Computed values

Within r²SCAN shifted to the HSE06 gap, Li4TlBiO6 (space group C2) is found to have a photon energy at which the direct absorption coefficient reaches 1 μm⁻¹ of 3.25 eV, a calculated onset energy in excess of the band gap Eg of 0.48 eV, a photon energy at which the direct absorption coefficient reaches 10 μm⁻¹ of 3.76 eV, a direct absorption coefficient at 589 nm of 0.00 per μm and a maximum theoretical PV efficiency for a 0.5-micrometer-thick absorber (direct absorption only) of 2.4 %. AsGaO₆Sn (space group P3̄1c) was studied in r2SCAN meta-GGA, where its effective mass of conduction electrons within the a–b plane equals 0.24 m0 and its me* along c equals 0.23 m0. BaTm₂NiO₅ (barium thulium nickel oxide) (space group Pnma) was studied in HSE06 hybrid DFT (remark: 4f levels left out), where its calculated band-gap energy equals 3.40 eV. AlF₄HRb₂ (space group P4/mmm) was studied in r2SCAN meta-GGA, where its electron band mass equals 1.20 m0. Within r2SCAN meta-GGA, AgAu7In2Bi2 (space group C2/m) is found to have an optical reflectivity R at 450 nm of 71 %, an optical reflectivity R at 550 nm of 81 %, an optical reflectivity R at 633 nm of 82 % and an optical reflectivity R at 650 nm of 82 %. Within r2SCAN meta-GGA, wadsleyite (Mg2SiO4) (space group Imma) is found to have an avg. Bader vol. (Mg) of 4.5 Å3, an avg. Bader vol. (Si) of 2.9 Å3 and an avg. Bader vol. (O) of 13.9 Å3. Within r2SCAN meta-GGA, Rb₂K₂F₅ (rubidium potassium fluoride) (space group Cmce) is found to have a formation energy per atom of -2.56 eV per atom. CKO₅Pu (space group P6₃/mmc) was studied in r²SCAN shifted to the HSE06 gap, where its RI at 589 nm (polarization ⊥ c) equals 1.66 and its index of refraction along c at a wavelength of 589 nm equals 1.85. BrK₈O₄ (space group C2/m) was studied in HSE06 hybrid DFT, where its calculated single-spin-channel band gap equals 1.81 eV. Within r2SCAN meta-GGA, intermetallic Pt₂AuZn₄ (space group Cmmm) is found to have a N(EF) of 0.25 per eV per atom. C₁₆H₁₈N₂Zn (space group P1̄) was studied in r²SCAN+rVV10, where its average N Bader charge equals -1.33 e, its average H Bader charge equals 0.04 e, its average Zn Bader charge equals 0.98 e and its average C Bader charge equals 0.06 e. intermetallic Sc₂NiAl₃ (space group P6₃/mmc) was studied in r2SCAN meta-GGA, where its m(Sc) equals 0.26 μB and its m(Ni) equals 0.11 μB. Within r2SCAN meta-GGA, Sc₂Mo₄Ga₃C₃ (scandium molybdenum gallium carbide) (space group C2/c) is found to have a N(EF) of 0.46 per eV per atom. Na₂PdP (sodium palladium phosphide) (space group Cmcm) was studied in r2SCAN meta-GGA, where its real part of the relative permittivity at 633 nm equals 2.7 and its ε″(633 nm) equals 5.3. intermetallic Nb₃NiRu₂ (space group Cmmm) was studied in r2SCAN meta-GGA, where its volume equals 15.3 Å3/atom. Ag2P7 (space group C2/m) was studied in r2SCAN meta-GGA, where its elastic constant C11 equals 107 GPa, its elastic constant C12 equals 36.7 GPa, its elastic constant C13 equals 37.1 GPa, its elastic constant C22 equals 110 GPa, its elastic constant C23 equals 25.1 GPa and its elastic constant C33 equals 134 GPa.